chlorine on oxygen's site in a stack of monoclinic ZrO2(010) sandwiched between TiN(001) electrodes with 5.5 more oxygen atoms per nm², distance to the outermost electrode plane 2.1 Å, interface 1, neighbours: 1 Ti, 2 Zr, sheet density 9.2×10¹³ cm⁻² by DFT-PBEsol (remark: one site in one model) → defect-induced gain in Bader electrons of the electrode 0.36, Bader charge of the Cl atom -0.65 e
H on O's site in a stack of amorphous HfO2 between TiN(001) electrodes with 5.2 more O per nm², 2.6 Å from the electrode's outer plane at interface 1, at a site bonded to 1 Hf + 1 Ti, 8.6×10¹³ per cm² by DFT-PBEsol (remark: one site in one model; the defect moves or rebonds away from this site) → defect-induced gain in Bader electrons of the electrode 1.07, Bader charge of the H atom 0.59 e
O vacancy in a stack of orthorhombic Hf0.5Zr0.5O2 between TiN(111) electrodes, distance to the outermost electrode plane 1.4 Å, interface 2, neighbours: 2 Hf, 3 Ti, sheet density 6.3×10¹³ cm⁻² by DFT-PBEsol (remark: one site in one model) → defect-induced gain in Bader electrons of the electrode 0.66
oxygen vacancy in Mo(110)/amorphous Al2O3/Mo(110) capacitor stack, 3.7 angstrom from the electrode's outer atomic plane at interface no. 1, inside non-crystalline Al2O3, bonding partners 3 Al, 8.9×10¹³ per square centimetre by DFT-HSE06 (remark: one site in one model) → defect-induced gain in Bader electrons of the electrode 0.83, shortest Al-Al distance across the vacancy 3.37 Å
N substituting for O in a stack of amorphous HfO2 sandwiched between W(110) electrodes, with 6.2 nm⁻² of excess O, distance to the outermost electrode plane 1.3 Å, interface 1, neighbours: 1 Hf, 2 W, sheet density 8.8×10¹³ cm⁻² by DFT-PBEsol (remark: one site in one model) → defect-induced gain in Bader electrons of the electrode -0.32, Bader charge of the N atom -1.46 e